First-principles data

r²SCAN run on EuIr2Si2 [I4/mmm, #139] finished: rigidity modulus = 106 GPa, Young's modulus E = 255 GPa
HSE run on BaZr(BO3)2 (barium zirconium borate) [R-3c, #167] finished: formation energy per atom = -3.07 eV per atom
r²SCAN run on Li2MgSiO4 (lithium magnesium orthosilicate) [Pc, #7] finished: calculated minimum vertical gap between the valence and conduction bands = 5.94 eV
r²SCAN run on B33 HfNi, no spin finished: density = 12.32 g/cm^3, atomization energy per atom = 6.01 eV per atom, electronic DOS g(E_F) = 0.561 per eV per atom
r2SCAN+rVV10 run on Cs2MgBr4 [Pnma, #62] finished: volume = 38.2 Å³/atom
r²SCAN run on KSnI3 [R-3] finished: net spin moment = 0.00 μB per atom
r2SCAN+rVV10 run on SiC2F5 [P-1] finished: bulk elastic modulus = 31 GPa
r²SCAN run on Ba2FeSbO6 [P4/mmm, #123] finished: density = 6.80 g/cm^3, formation energy with respect to competing phases = 19 meV/atom, atomization energy per atom = 5.17 eV per atom
r2SCAN+rVV10 run on FeCr(BO3)2 [P2_1/c, #14] finished: volume = 8.7 Å³/atom
r²SCAN run on U2CS [C2/m, #12] finished: net spin moment = 0.00 μB per atom
HSEsol run on KLiS [P4/nmm] finished: calculated minimum vertical gap between the valence and conduction bands = 4.23 eV, density = 2.07 g/cm^3, formation energy with respect to competing phases = -41 meV/atom
r2SCAN+rVV10 run on Cs3Sc3Mo2S10 [C2/m, #12] finished: formation energy per atom = -1.56 eV per atom